## TiNbAl6 in C2/m, -1% biaxial strain in the (100) plane
DFT (LDA) results
unit-cell parameter a: 9.348 Å
unit cell dimension b: 3.748 Å
c-axis lattice parameter: 7.503 Å
density: 4.176 g/cc
average nearest-neighbor distance: 2.646 Å
minimum first-shell coordination distance d_min of Ti: 2.633 Å

## WTiSi2 in Pmc2_1, #26, -1.5% uniaxial strain along [010]
BLYP results
electronic density of states near the Fermi level (within about 0.2 eV): 0.723 states/eV per atom

## SnGe2SiO8 in P2/m, #10
MACE-MPA-0 (machine-learned potential) results
ΔHf: -1.97 eV per atom

## W3MoGeSi7 in I4mm, #107
DFT (r2SCAN) results
calculated energy band gap: 0.00 eV